monoclinic C1 Cu16 S32 Sn7 Zn8 (space group #8) / r2SCANh / density: 4.58 g/cm³ / energy above competing phases: 48 meV/atom